crystal  system  functional  remark  result
a parallel bilayer of H-WTe2 on PtS2 in AbC AbA stacking  sites lettered from the bottom, anions in capitals, strained to a common lattice  optB86b-vdW  not checked against measurements; sensitive to the choice of valence shells  interlayer separation measured between the facing planes of atoms 3.119 angstrom
heterobilayer of antiparallel GaSe-type AlS stacked on PtS₂ in the AbC AccA configuration  sites lettered from the bottom, anions in capitals, strained to a common lattice  DFT-LDA  not checked against measurements  interlayer separation measured between the facing planes of atoms 2.857 angstrom; electrostatic potential jump from the vacuum below to the vacuum above 300.4 mV; interlayer shear mode (SM) frequency for rigid layers 24.0 cm-1; interlayer breathing frequency ωLB in the rigid-layer model 35.2 cm-1
antiparallel bilayer of Bi2Se3 in AbCaB CbAcB stacking  sites lettered from the bottom, anions in capitals  r2SCAN+rVV10  -  interlayer separation measured between the facing planes of atoms 2.883 angstrom; interlayer shear mode (SM) frequency for rigid layers 11.3 cm-1; interlayer breathing frequency ωLB in the rigid-layer model 19.1 cm-1
bilayer of GaSe-type In2SeTe (Se-In-In-Te from the bottom) in AbbA BccB stacking  sites lettered from the bottom, anions in capitals  optB86b-vdW  not checked against measurements; sensitive to the choice of valence shells  interlayer separation measured between the facing planes of atoms 3.085 angstrom
an antiparallel bilayer of MgCl2 on ZrS2 in AbC AcB stacking  sites lettered from the bottom, anions in capitals, strained to a common lattice  r2SCAN+rVV10  not checked against measurements  interlayer separation measured between the facing planes of atoms 3.089 angstrom; electrostatic potential jump from the vacuum below to the vacuum above 79.2 mV; interlayer shear mode (SM) frequency for rigid layers 20.1 cm-1; interlayer breathing frequency ωLB in the rigid-layer model 41.2 cm-1; Δne transferred from the lower to the upper layer -2.06 ×10¹² cm⁻²
CdI₂-type ZnI₂ bilayer with antiparallel AbC AcB stacking  sites lettered from the bottom, anions in capitals  optB86b-vdW  not checked against measurements; sensitive to the choice of valence shells  interlayer separation measured between the facing planes of atoms 3.493 angstrom
a bilayer of SnSSe (S-Sn-Se from the bottom) on SnSe2 in AbC AcB stacking  sites lettered from the bottom, anions in capitals, strained to a common lattice  DFT-LDA  not checked against measurements  interlayer separation measured between the facing planes of atoms 2.750 angstrom; electrostatic potential jump from the vacuum below to the vacuum above 207.7 mV; interlayer shear mode (SM) frequency for rigid layers 19.9 cm-1; interlayer breathing frequency ωLB in the rigid-layer model 31.6 cm-1
PtSSe(Se-Pt-S)/PtS₂ in AbC AbC stacking, PtSSe on top and its atoms listed from the bottom  sites lettered from the bottom, anions in capitals, strained to a common lattice  r2SCAN+rVV10  not checked against measurements  interlayer separation measured between the facing planes of atoms 2.925 angstrom; electrostatic potential jump from the vacuum below to the vacuum above -543.7 mV; interlayer shear mode (SM) frequency for rigid layers 19.5 cm-1; interlayer breathing frequency ωLB in the rigid-layer model 23.7 cm-1; Δne transferred from the lower to the upper layer -6.17 ×10¹² cm⁻²
PtSSe/ZrS₂ heterobilayer (top/bottom) in AbC/AcB stacking, upper layer Se-Pt-S bottom to top  sites lettered from the bottom, anions in capitals, strained to a common lattice  optB86b-vdW  not checked against measurements; sensitive to the choice of valence shells  interlayer separation measured between the facing planes of atoms 2.997 angstrom
a bilayer of α-In2Se3-type Ga2Te3 (fourfold side down) on α-In2Se3-type Ga2Te3 (fourfold side up) in AcBbA BcCaB stacking  sites lettered from the bottom, anions in capitals  DFT-LDA  not checked against measurements; rough, as the gap is nearly or fully closed; a layer's own planes slip at some shifts, so it may keep its form only by symmetry  interlayer separation measured between the facing planes of atoms 3.256 angstrom; electrostatic potential jump from the vacuum below to the vacuum above 5.7 mV; interlayer shear mode (SM) frequency for rigid layers 12.5 cm-1; interlayer breathing frequency ωLB in the rigid-layer model 20.0 cm-1; V_top − V_bottom (mean electrostatic potential at each layer's atoms) -4.8 mV
a bilayer of ZrSSe (Se-Zr-S from the bottom) on PtSe2 in AbC AbC stacking  sites lettered from the bottom, anions in capitals, strained to a common lattice  optB86b-vdW  not checked against measurements; sensitive to the choice of valence shells  interlayer separation measured between the facing planes of atoms 2.866 angstrom
bilayer of MoSiGeN4 (N-Ge-N-Mo-N-Si-N from the bottom) on WSi2N4 in AbBcBbA BcCaCcB stacking  sites lettered from the bottom, anions in capitals, strained to a common lattice  r2SCAN+rVV10  not checked against measurements  interlayer separation measured between the facing planes of atoms 2.908 angstrom; electrostatic potential jump from the vacuum below to the vacuum above 704.3 mV; interlayer shear mode (SM) frequency for rigid layers 17.6 cm-1; interlayer breathing frequency ωLB in the rigid-layer model 30.1 cm-1; Δne transferred from the lower to the upper layer -2.45 ×10¹² cm⁻²
parallel bilayer of CdI₂-type PbBr₂ in AbC AbC stacking  sites lettered from the bottom, anions in capitals  optB86b-vdW  not checked against measurements; sensitive to the choice of valence shells  interlayer separation measured between the facing planes of atoms 2.942 angstrom
ML SnS₂ atop polar ML CuBiP₂S₆  √3×√3 on 1×1 cells, rotated by 30°, the polar layer strained to fit, the polar layer's dipole towards SnS2, which lies on its side with the Cu  rev-vdW-DF2  not checked against measurements  interlayer separation measured between the facing planes of atoms 3.020 angstrom; electric potential of the vacuum above relative to the vacuum below 0.228 V
a bilayer of HfSSe (Se-Hf-S from the bottom) on SnS2 in AbC AcB stacking  sites lettered from the bottom, anions in capitals, strained to a common lattice  rev-vdW-DF2  not checked against measurements; sensitive to the choice of valence shells  interlayer separation measured between the facing planes of atoms 3.059 angstrom
1T-MgCl₂ bilayer in the AA (AbC AbC) configuration  sites lettered from the bottom, anions in capitals  optB86b-vdW  not checked against measurements  interlayer separation measured between the facing planes of atoms 3.080 angstrom; interlayer shear mode (SM) frequency for rigid layers 20.5 cm-1; interlayer breathing frequency ωLB in the rigid-layer model 43.9 cm-1
bilayer of CdI₂-type ZnCl₂ on HfS₂ with parallel layers in AbC/AbC stacking  sites lettered from the bottom, anions in capitals, strained to a common lattice  r2SCAN+rVV10  not checked against measurements  interlayer separation measured between the facing planes of atoms 3.064 angstrom; electrostatic potential jump from the vacuum below to the vacuum above 75.2 mV; interlayer shear mode (SM) frequency for rigid layers 17.2 cm-1; interlayer breathing frequency ωLB in the rigid-layer model 34.3 cm-1; Δne transferred from the lower to the upper layer -1.92 ×10¹² cm⁻²